DFT results

Q: What does DFT-r2SCAN give for orthorhombic TiMnO4 (Pmn21)?
A: The volume is 9.8 Å³/atom.